Task: estimate the HISS result for a near-interface O vacancy with added NH, for a-HfO<sub>2</sub> on a-In<sub>2</sub>O<sub>3</sub> (within non-crystalline HfO<sub>2</sub>, 5.4 Å from interface no. 1) (remark: one site in one model; the passivant doesn't stay bonded at the defect; includes a wider rearrangement of the stack; an unsure charge correction; its depth differs with its charge; the same calculation in HSE06 missed its lab check).
Answer: transition level above valence band of amorphous In2O3 (+6/+4) 2.09 eV, transition level above valence band of amorphous In2O3 (+6/0) 1.99 eV and transition level above valence band of amorphous In2O3 (+4/0) 1.94 eV